Computed values

Q: What does DFT-r2SCAN give for Ba2Pd5Sn3 in #72?
A: The distance between the nearest palladium and tin atoms is 2.67 Å and the distance between the nearest barium and palladium atoms is 3.25 Å.

Task: estimate the DFT-r2SCAN result for YbSi2O2N2 in #1.
Answer: distance between the nearest silicon and oxygen atoms 1.61 Å, distance between the nearest silicon and nitrogen atoms 1.71 Å and distance between the nearest ytterbium and oxygen atoms 2.35 Å

Task: estimate the DFT-r2SCAN result for TlPbO(AsO4) in #15.
Answer: volume per atom 14.9 Å³ per atom

Q: What does DFT-r2SCAN give for Li2SbSe3 in #12?
A: The interband imaginary permittivity ε″ at 0.5 eV is 8.8, the interband imaginary permittivity ε″ at 0.75 eV is 4.0, the interband imaginary permittivity ε″ at 1 eV is 4.1, the interband imaginary permittivity ε″ at 1.25 eV is 5.2, the interband imaginary permittivity ε″ at 1.5 eV is 4.4 and the interband imaginary permittivity ε″ at 2 eV is 5.2.